DFT results

Task: estimate the optB86b-vdW result for Nb2NS2 (space group P-3m1).
Answer: mean atomic volume 16 A^3/atom

Q: What does r2SCAN+rVV10 give for KNa2BP2 (space group Pnnm)?
A: The mean atomic volume is 25 A^3/atom.